{"compound": "InSbTe3", "system": "sheet, two layers, turned 180°, Te over Sb", "method": "PBE+D3(BJ)", "remark": "doubtful", "electron affinity [eV]": 4.49}
{"compound": "In3NPSb", "space_group": "#156", "method": "PET-OMat-S (machine-learned potential)", "bulk modulus [GPa]": 53}